Computed values

| compound | method | remark | φBn [eV] | φBp [eV] |
|---|---|---|---|---|
| monoclinic La2Si2O7(001) covered by cubic Cu(100) | r²SCAN+rVV10 with HSE06 band edges | this method failed a lab check: a barrier's change between two metals on one substrate | 2.68 | 4.27 |
| Pt2Ge contact to InAlP2(110) | r²SCAN with HSE06 band edges | this method failed a lab check: a barrier's change between two contacts on one III–V crystal; this method failed a lab check: a barrier's change between two nitrides or other such compounds on Si or Ge | 1.14 | 1.09 |
| P-6m2 NbN(10-10) on R-3m B6As(10-11) | r²SCAN+rVV10 with HSE06 band edges | this method failed a lab check: a barrier's change between two metals on one substrate | 0.988 | 2.40 |
| Fm-3m LaTe(100) on Fm-3m MgO(100) | r²SCAN+rVV10 with HSE06 band edges | this method failed a lab check: a barrier's change between two metals on one substrate | 2.41 | 4.28 |